Computed values

Calculations on a (11-20) slab of CGeSi6 (P3m1, trigonal) (7.4 Å film) with PBE yield an ionization potential of 5.0 eV.
Calculations on a 2D form of Bi2SbAsSeTe5 (Pm, monoclinic) (2 layers) with PBE+D3(BJ) (remark: doubtful) yield an ionization potential of 4.8 eV.
With PBE+D3(BJ), we obtain for a 2D form of ZrTiN2Cl2 (Pmm2, orthorhombic) (1 layer) (remark: doubtful) an ionization potential of 6.2 eV.
With r2SCAN, we obtain for a Nb_Ti center (site 3 of 3) in TiSiC2 (P3m1, trigonal) (1 in 9) a net spin moment of the cell of 1 μB and a largest spin moment on one atom of 0.137 μB.
Calculations on a (10-10) slab of stage-1 LiC6 (11.2 Å film) with PBE yield a mean distance to the nearest neighbour of 1.516 Å, a distance between the film's outermost nuclei of 9.860 Å and a shortest distance between two atoms of 1.301 Å.
Calculations on the (001) surface of fcc Fe (Fm-3m) (14.0 Å film) with PBE (remark: not the ground state) yield a mean distance to the nearest neighbour of 2.463 Å and a shortest distance between two atoms of 2.463 Å.
Calculations on Sc3V3Tl2C2 (P-4m2) with MACE-MPA-0 (machine-learned potential) yield a formation energy of -0.3 eV per atom.
Calculations on an O_C center (next to 2 Hf and 4 Zr) in HfZrC2 (P4/mmm, tetragonal) (12.5% O) with PBE yield a density of states within about 0.4 eV of the Fermi level of 0.204 states/eV per atom.